DFT results

When the (010) surface of BaN3Cl in P21/m (6.7 Å film) is calculated with PBEsol+D3, the ionisation energy is 5.52 eV.
When Ti5TaRu6 in Immm is calculated with HISS, the DOS within ~0.4 eV of E_F is 0.176 states/eV per atom.
We ran GGA-PBEsol on a two-dimensional structure of ScInS3 and found that its ionisation energy is 6.41 eV.
We ran r²SCAN on AuAg (001) in Pmma (slab thickness = 5.0 Å) and found that its DOS within ~0.2 eV of E_F is 0.232 states/eV per atom.
When a slab cut parallel to the (100) plane of ordered Mn2Ga0.5Al0.5 (t_film ≈ 8 Å, surface ∥ parent {110}_tet, In replacing the outermost Al) is calculated with GGA-PBEsol (remark: doubtful), the calculated VBM–CBM gap is 0.00 eV.
When the (010) surface of Be2CdSe3 in Fdd2 (5.8 Å film) is calculated with HLE17, the electron affinity (EA) is 3.99 eV.
When the (010) surface of Y2Zr2O7 in C2/m (14.1 Å film) is calculated with HSE12, the calculated minimum vertical band gap is 5.681 eV.
When MnFeZrSi2 in I-4m2 is calculated with PBEsol+DMFT, the largest paramagnetic-state d-shell local moment at long times is 2.564 Bohr magnetons and the largest instantaneous d-electron local moment is 2.945 Bohr magnetons.